Computed values

formula & space group & case & functional & remark & result \\
\hline
Ti2Pt2Se5Te3 & Pm & - & r2SCAN+rVV10 & doubtful: it includes the strain energy of another functional's geometry & formation energy per atom -0.7 eV/atom \\
BaP2O4H4 & Ccce & +1% uniaxial strain along [001] & BLYP+D3(BJ) & doubtful: it relaxed to a cell whose proportions differ from the given one's by over 8% & conduction-band effective mass 0.58 m₀ \\
Zr$_2$LaNaO$_6$ & R3 & - & N12 & - & computed band gap 3.8 eV \\
C8H14O4 & P1 & -0.5% biaxial strain in the (010) plane & r2SCAN0 & doubtful: the cell may not be fully relaxed & computed minimum direct band gap 7.998 eV \\
B6As5Sb & Pm & - & PET-OMat-S (machine-learned potential) & - & formation energy per atom 0.1 eV/atom \\
Mg$_4$Ge$_3$Se$_5$Te$_2$ & R3m & - & mBEEF & - & harmonic average of the effective mass of holes over crystal directions 0.773 m₀ \\
SnY$_4$SbS$_2$ & P2/m & biaxially strained by -0.8% in the (010) plane & DFT-r2SCAN & - & lattice parameter a 7.150 Å; b-axis length 4.192 Å; lattice parameter c 7.177 Å; D$_{calc}$ 5.406 g/cm³; mean nearest-neighbor separation 2.892 Å; distance from sulfur to the closest atom in its first coordination shell 2.846 Å \\
AgCo4 & I4/m & +3% biaxial strain in the (001) plane & PET-OMat-S (machine-learned potential) & - & strain energy per atom 7.613 meV per atom; mean in-plane stress σ$_∥$ (positive = tensile) 2.960 GPa \\